Computed values

Formula, Symmetry, Functional, Result, experiment
antifluorite lithium sulfide, -, r2SCAN+rVV10, formation energy -1.52 eV per atom, formation enthalpy -441.4 kJ/mol (298.15 K)
Ir2 Ru2 V1, C2/c, r²SCAN, volume 13.7 Å³ per atom, -